Simulation summary

Compound & Symmetry & Case & Functional & Remark & Energy of substitution [eV] \\
\hline
Ir3Ni4 & I4/mmm & Ru substituting for Ir (next to 8 Ir and 4 Ni), 1 in 15 & r²SCAN+rVV10 & - & 0.01 \\
TiIrAl5 & P4/mmm & Ru substituting for Ir, 1 in 4 & HSE06 & - & 0.61 \\
U3Al2Si3 & I4cm & Nb-for-U substitution (10-fold site), on 1 of 12 sublattice sites & AM05 & doubtful: it includes the strain energy of another functional's geometry & -1.25 \\
AlSBr & C2/m & Cd-for-Al substitution, on 1 of 12 sublattice sites & rVV10 & - & 2.74 \\
Pb8SSe3Te4 & R-3m & Sb-for-Se substitution, on 1 of 6 sublattice sites & HSE06 & doubtful: it includes the strain energy of another functional's geometry & 1.99 \\
InGaS2Se & Cm & As-for-S substitution (next to 1 Ga and 2 In), on 1 of 12 sublattice sites & PBEsol & - & 1.31 \\
Ga6Al2Se5S3 & P3m1 & Te substituting for S (site 2 of 3), 1 in 9 & rVV10 & - & 0.84 \\
Ga7AlP7As & Cm & N-for-P substitution (site 1 of 7), on 1 of 14 sublattice sites & r²SCAN & - & 1.20 \\
Y6PAs5 & C2/m & Zr-for-Y substitution (site 1 of 2), on 1 of 18 sublattice sites & OFR2 & doubtful: it includes the strain energy of another functional's geometry & 0.88 \\
In5AlP3Sb3 & Cm & Te-for-Sb substitution (next to 4 In), on 1 of 9 sublattice sites & SCAN+rVV10 & doubtful: it includes the strain energy of another functional's geometry & -0.08 \\
Sn2Si3C2Ge3 & C2 & Pb-for-Sn substitution, on 1 of 6 sublattice sites & r²SCAN & - & 0.69 \\
SnGe6 & Imm2 & Al substituting for Ge (site 2 of 7), 1 in 24 & LDA & doubtful: it includes the strain energy of another functional's geometry & 0.16 \\
Ba2LaTaO6 & R-3 & Hf substituting for Ba, 1 in 8 & vdW-DF2 & - & 4.11 \\
marcasite-type ruthenium dinitride & - & Br-for-N substitution, on 1 of 16 sublattice sites & HSE06 & - & 2.46 \\
Zn3Al2Zr3N8 & Cm & C-for-N substitution (site 5 of 6), on 1 of 16 sublattice sites & PET-OMat-S (machine-learned potential) & - & 3.47 \\
Hf4MoC3N2 & R-3m & O-for-N substitution, on 1 of 6 sublattice sites & PBEsol & - & -1.45 \\
MgTaRuIr & F-43m & Li-for-Mg substitution, on 1 of 8 sublattice sites & r²SCAN & doubtful & 0.41 \\
Ti3Mn8Al & P3m1 & Zr-for-Ti substitution (next to 3 Al, 12 Mn and 1 Ti), on 1 of 9 sublattice sites & PET-OMAD-S (machine-learned potential) & - & 0.38 \\
L12 MnNi3 & - & Mo-for-Mn substitution, on 1 of 8 sublattice sites & PET-OMat-S (machine-learned potential) & - & 0.13 \\
MnFe4B2P & Fmmm & Cl-for-P substitution, on 1 of 4 sublattice sites & PET-OMat-S (machine-learned potential) & - & 3.91 \\
AuInSn & P4_2/mmc & Al-for-Sn substitution, on 1 of 8 sublattice sites & optB88-vdW & doubtful: it includes the strain energy of another functional's geometry & -0.40 \\
Sr3ZnPtO6 & R-3c & Sb-for-Pt substitution, on 1 of 4 sublattice sites & MACE-MPA-0 (machine-learned potential) & - & -2.78 \\
SnSi6Ge7 & Cm & C substituting for Ge (site 7 of 7), 1 in 21 & PET-OMAD-S (machine-learned potential) & - & 1.15 \\
MgBi4O8 & P1 & Se-for-Bi substitution (site 3 of 4), on 1 of 8 sublattice sites & r²SCAN+D3(BJ)-ATM & - & 0.83 \\